DFT results

Calculations on the cesium strontium tin selenide Cs₄SrSn₃Se₉ (R3) with r²SCAN+rVV10 shifted to the HSE06 gap yield a n(0) of 2.27, an electronic contribution to the dielectric constant of 5.17, a refractive index at 589 nm of 2.46, a long-wavelength Δn of 0.042, a double refraction for 589 nm light of 0.061 and an optical absorption edge at 1 μm⁻¹ (direct transitions only) of 2.74 eV.
Calculations on C₈H₈AgF₃N₄O₃S (P-1) with r²SCAN+rVV10 yield a distance to the convex hull of 277 meV per atom, an atomization energy per atom of 4.66 eV atom⁻¹ and a density of 2.36 g/cc.
Calculations on NdBN₂ (R-3c) with r2SCAN yield a closest B–N contact distance of 1.47 Å and a closest Nd–N contact distance of 2.51 Å.
Calculations on Li₁₀N₃At (P-6m2) with r2SCAN yield a calculated E_g of 1.89 eV.
Experiment gives Ag2S (P21/c) a refractive index of 3.55 (at 589 nm, only one index listed). With r²SCAN shifted to the HSE06 gap, we obtain for the silver sulfide Ag₂S (Cmcm) a n(0) of 2.77, an electronic contribution to the dielectric constant of 7.65, a refractive index at 589 nm of 3.10, a long-wavelength Δn of 0.220, a double refraction for 589 nm light of 0.399 and an optical absorption edge at 1 μm⁻¹ (direct transitions only) of 2.27 eV.
Calculations on C₁₃H₁₈N₄O₂ (P-1) with r²SCAN+rVV10 yield a closest C–H contact distance of 1.08 Å, a closest C–O contact distance of 1.21 Å, a closest C–N contact distance of 1.34 Å and a N–N nearest-neighbor distance of 1.35 Å.
Calculations on Sc₂CoAu intermetallic (P4/mmm) with r2SCAN yield a size of the spin moment per cobalt atom with spin-orbit interaction included of 1.68 μB and a total spin mag. moment incl. SO coupling of 1.19 μB per formula unit.
Calculations on Pd₈PtCu₂ intermetallic (C2/m) with r2SCAN yield a V/N of 14.4 Å^3/atom.
With r2SCAN, we obtain for AcPd4H6 (P1) an Ac 6d partial density of states at the Fermi level per eV per Ac atom of 0.24, an Ac 5f partial density of states at the Fermi level per eV per Ac atom of 0.052, a Pd 4d partial density of states at the Fermi level per eV per Pd atom of 0.13 and a H 1s partial density of states at the Fermi level per eV per H atom of 0.047.
With r²SCAN+rVV10, we obtain for the potassium barium cerium selenide K₂BaCeSe₄ (P2/m) a V/N of 32.7 Å^3/atom.
Calculations on zinc-blende Ge₀.₅Si₀.₅ (F-43m) with r2SCAN yield a closest Ge–Si contact distance of 2.40 Å.
With r2SCAN, we obtain for the vanadium nickel boride V₂Ni₂₁B₆ (Fm-3m) a closest Ni–B contact distance of 2.04 Å, a Ni–Ni nearest-neighbor distance of 2.34 Å and a closest V–Ni contact distance of 2.35 Å.
Calculations on La2IrPd3Sn4 (P-4m2) with r2SCAN yield a volume-normalized absorption cross section of a small nanosphere in water (400–700 nm) of 23 μm²/μm³ and a volume-normalized absorption cross section of a small nanosphere in water (700–1350 nm) of 6.9 μm²/μm³.
With r2SCAN, we obtain for ordered LaGa₀.₅Al₀.₅ (P4/mmm) an average Bader volume per La atom of 25.1 Å³, an average Bader volume per Ga atom of 28.9 Å³ and an average Bader volume per Al atom of 30.0 Å³.
With HSE06, we obtain for CsHICl (Pm) a calculated E_g (direct) of 4.99 eV, a calculated electronic band gap E_g with SOC included of 4.72 eV and a calculated smallest same-k valence-to-conduction gap with SOC of 4.72 eV.
With r2SCAN, we obtain for the barium copper antimonide BaCu₂Sb₂ (P4/nmm) a Ba 5d partial density of states at the Fermi level per eV per Ba atom of 0.17, a Cu 3d partial density of states at the Fermi level per eV per Cu atom of 0.15, a Sb 5s partial density of states at the Fermi level per eV per Sb atom of 0.032 and a Sb 5p partial density of states at the Fermi level per eV per Sb atom of 0.47.
With r²SCAN with spin–orbit coupling, we obtain for Co₂Rh₃Ir₃ intermetallic (Immm) a MAE per unit volume of 1.71 MJ/m³, an anisotropy energy E_ani of 0.57 meV per magnetic atom, an anisotropy field of 8.7 T, a magnetic hardness parameter κ of 2.95, a theoretical (BH)_max of 49 kJ/m³ and a spin-only magnetisation of 0.50 T.
With r2SCAN, we obtain for Sc3RhIn2AlGe2 (Amm2) a reflectance at 450 nm of 51 %, a reflectance at 550 nm of 48 %, a reflectance at 633 nm of 48 % and a reflectance at 650 nm of 47 %.
Calculations on Sr₆PN₂F₃ (C2/m) with r2SCAN yield a calculated E_g of 1.45 eV.
Calculations on the hafnium niobium gallium carbide Hf₂Nb₄Ga₃C₃ (C2/c) with r2SCAN yield a per-atom electron population of the occupied Ga(4p) states of 2.2, a mean energy of the filled gallium 4p states measured from the Fermi level of -2.90 eV, a per-atom electron population of the occupied C(2p) states of 3.2 and a mean energy of the filled carbon 2p states measured from the Fermi level of -4.44 eV.
Calculations on Mg3TiPt2 (Fd-3m) with r2SCAN yield a V/N of 17.8 Å^3/atom.
Calculations on KTl3Zn2F8 (P-3m1) with r2SCAN yield a closest Zn–F contact distance of 1.89 Å, a closest Tl–F contact distance of 2.37 Å and a closest K–F contact distance of 2.55 Å.
Calculations on Fe3IrPt6 (P21/m) with r2SCAN yield a magnetic polarization J of 1.05 T and a spin polarization at E_F of -26 %.
With r2SCAN, we obtain for the tantalum iridium antimonide Ta₆IrSb (Pm-3) a per-atom electron population of the occupied Sb(5p) states of 3.4 and a mean energy of the filled antimony 5p states measured from the Fermi level of -5.10 eV.
Calculations on the lithium zinc bromide LiZnBr₃ (P2₁/m) with r²SCAN+rVV10 shifted to the HSE06 gap yield a n(0) of 1.82, an electronic contribution to the dielectric constant of 3.32, a refractive index at 589 nm of 1.86, a long-wavelength Δn of 0.019, a double refraction for 589 nm light of 0.021 and an Abbe number V_d of 32.
Calculations on the magnesium palladium antimonide Mg₄Pd₁₅Sb (P4/mmm) with r2SCAN yield a real part of the dielectric function at 633 nm of -6.1 and an ε″(633 nm) of 21.
Calculations on the calcium gold antimonide Ca₃Au₄Sb₂ (C2/m) with r2SCAN yield a calculated E_g of 0.00 eV.
With r2SCAN, we obtain for the calcium cerium neptunium nitride Ca₄Ce₃NpN₈ (R-3m) a net magnetic moment μ of 0.00 Bohr magnetons per atom.
Calculations on SnSi₂Te₆ (C2/c) with r²SCAN+rVV10 yield a V/N of 32.3 Å^3/atom.
Calculations on GdAu (Pm-3m) with r2SCAN yield a perceptual lightness L* of 77, an a* value of -9, a color parameter b* of 21 and a chroma (C*_ab) of 23.
Calculations on Y3Cu2Zn4 (C2/m) with r2SCAN yield an ε″ (interband, 3 eV) of 4.6 and an ε″ (interband, 5 eV) of 8.2.
Calculations on Tl₄Br₃F₂ (C2/m) with r²SCAN+rVV10 yield an ε″ (interband, 3 eV) of 0.19 and an ε″ (interband, 5 eV) of 4.6.